NdCr₂SiC [Cmcm] / PBE (remark: 4f levels left out) / calculated E_CBM − E_VBM over the mesh k-points only (may exceed the true Eg, taken as 0 if below 0.1 eV): 0.00 eV
SrNi₂Ge₂O₇ [Cmcm] / PBE+U / calculated E_CBM − E_VBM over the mesh k-points only (may exceed the true Eg, taken as 0 if below 0.1 eV): 2.64 eV
TbFeGa4 [Cmcm] / PBE (remark: 4f levels left out) / calculated E_CBM − E_VBM over the mesh k-points only (may exceed the true Eg, taken as 0 if below 0.1 eV): 0.00 eV
defect pyrochlore RbNiCrF₆ [Imma] / PBE+U / calculated E_CBM − E_VBM over the mesh k-points only (may exceed the true Eg, taken as 0 if below 0.1 eV): 3.75 eV
RbK₃Cr₂F₁₂ [P-4m2] / r²SCAN / calculated E_CBM − E_VBM over the mesh k-points only (may exceed the true Eg, taken as 0 if below 0.1 eV): 0.63 eV
Sm₂Fe₁₅Co₂ [Cm] / PBE (remark: 4f levels left out) / calculated E_CBM − E_VBM over the mesh k-points only (may exceed the true Eg, taken as 0 if below 0.1 eV): 0.00 eV
NaMn2TlF7 [Imm2] / r²SCAN / calculated E_CBM − E_VBM over the mesh k-points only (may exceed the true Eg, taken as 0 if below 0.1 eV): 0.14 eV
LuNi₃Ga₂ [P-62m] / PBE / calculated E_CBM − E_VBM over the mesh k-points only (may exceed the true Eg, taken as 0 if below 0.1 eV): 0.00 eV
AgNi2F7 [C2/c] / r²SCAN / calculated E_CBM − E_VBM over the mesh k-points only (may exceed the true Eg, taken as 0 if below 0.1 eV): 0.00 eV
AgCoRhF₆ [P4₂nm] / r²SCAN / calculated E_CBM − E_VBM over the mesh k-points only (may exceed the true Eg, taken as 0 if below 0.1 eV): 0.00 eV
Mn₂Sn₄O₉F₂ [C2/m] / r²SCAN / calculated E_CBM − E_VBM over the mesh k-points only (may exceed the true Eg, taken as 0 if below 0.1 eV): 1.16 eV
EuB₂TiO₆ [R-3] / PBE+U / calculated E_CBM − E_VBM over the mesh k-points only (may exceed the true Eg, taken as 0 if below 0.1 eV): 0.69 eV
HoNi₄As₂ [P4₂/mnm] / PBE (remark: 4f levels left out) / calculated E_CBM − E_VBM over the mesh k-points only (may exceed the true Eg, taken as 0 if below 0.1 eV): 0.00 eV
CsVWO₆ [Imma] / PBE+U / calculated E_CBM − E_VBM over the mesh k-points only (may exceed the true Eg, taken as 0 if below 0.1 eV): 1.80 eV
YMn₄Cu₃O₁₂ [Im-3] / r²SCAN / calculated E_CBM − E_VBM over the mesh k-points only (may exceed the true Eg, taken as 0 if below 0.1 eV): 0.00 eV
Ag₄VAl₃O₈ [R-3m] / PBE+U / calculated E_CBM − E_VBM over the mesh k-points only (may exceed the true Eg, taken as 0 if below 0.1 eV): 0.13 eV
PrNi₉In₂ [P4/mbm] / PBE (remark: 4f levels left out) / calculated E_CBM − E_VBM over the mesh k-points only (may exceed the true Eg, taken as 0 if below 0.1 eV): 0.00 eV
Ca₄ScV₂O₉ [Fmm2] / PBE+U / calculated E_CBM − E_VBM over the mesh k-points only (may exceed the true Eg, taken as 0 if below 0.1 eV): 0.00 eV
Rb₂Li₃VO₄ [Ibam] / PBE+U / calculated E_CBM − E_VBM over the mesh k-points only (may exceed the true Eg, taken as 0 if below 0.1 eV): 1.66 eV
Cs₆TiCrO₇ [Pc] / PBE+U / calculated E_CBM − E_VBM over the mesh k-points only (may exceed the true Eg, taken as 0 if below 0.1 eV): 2.28 eV
RbKNiF₄ [P4/mmm] / r²SCAN / calculated E_CBM − E_VBM over the mesh k-points only (may exceed the true Eg, taken as 0 if below 0.1 eV): 3.23 eV
NiNbO₂F₂ [C2/c] / r²SCAN / calculated E_CBM − E_VBM over the mesh k-points only (may exceed the true Eg, taken as 0 if below 0.1 eV): 0.20 eV
La3Rh6Co2B6 [Fmmm] / PBE / calculated E_CBM − E_VBM over the mesh k-points only (may exceed the true Eg, taken as 0 if below 0.1 eV): 0.00 eV
FeI₃O₉ [P6₃] / PBE+U / calculated E_CBM − E_VBM over the mesh k-points only (may exceed the true Eg, taken as 0 if below 0.1 eV): 2.66 eV